Simulation summary

| formula | symmetry | system | theory | remark | result |
|---|---|---|---|---|---|
| intermetallic PtAuCuIn | I-4m2, #119 | - | r2SCAN | - | density of states within about 0.4 eV of the Fermi level 0.297 states/eV per atom |
| MgRh6SiAs3 | P-6m2, #187 | Mg(As)⁰, 33-atom cell | r2SCAN | - | density of states within about 0.4 eV of the Fermi level 0.424 states/eV per atom |
| MgTi2CrIr2Al2 | P-4m2 | - | r2SCAN | - | density of states within about 0.4 eV of the Fermi level 0.309 states/eV per atom; spin polarisation near the Fermi level 46.10 %; largest spin moment on one atom 3.017 μB |
| potassium scandium tantalum oxide (K3ScTa2O9) | P-3m1, #164 | W(Ta), 16.7% W | PBEsol | - | density of states within about 0.4 eV of the Fermi level 0.505 states/eV per atom |
| ordered RuCl2.5I0.5 | Amm2, #38 | - | LDA | - | density of states within about 0.4 eV of the Fermi level 0.736 states/eV per atom |
| intermetallic YNiIn2 | Cmcm, #63 | Zn(Ni), 1 in 8 | TM | - | density of states within about 0.4 eV of the Fermi level 0.421 states/eV per atom |
| intermetallic Fe8Co6MnNi | Fmmm, #69 | - | SCAN+rVV10 | - | density of states within about 0.4 eV of the Fermi level 0.534 states/eV per atom; spin polarisation near the Fermi level -42.82 %; largest spin moment on one atom 2.995 μB |
| intermetallic TiNi3Al6 | Amm2, #38 | - | MVS | - | density of states within about 0.4 eV of the Fermi level 0.441 states/eV per atom |
| intermetallic MgZr2Pt2 | P4/mbm, #127 | H(i)⁰, 30-atom cell | vdW-DF2 | - | density of states within about 0.4 eV of the Fermi level 0.636 states/eV per atom |
| Ti2PtNiCu2Al2 | P-4m2 | neutral Ti-on-Ni antisite, 32-atom cell | r2SCAN | doubtful | density of states within about 0.4 eV of the Fermi level 0.479 states/eV per atom; net spin moment of the cell 3.59 μB; largest spin moment on one atom 1.263 μB |
| tin silicide (SnSi5) | Cmc21, #36 | Ga(Si) (site 2 of 5), 1 in 30 | PBEsol | - | density of states within about 0.4 eV of the Fermi level 0.078 states/eV per atom |
| Al | P4132, #213 | - | r2SCAN+D3(BJ)-ATM | doubtful | density of states within about 0.4 eV of the Fermi level 0.360 states/eV per atom |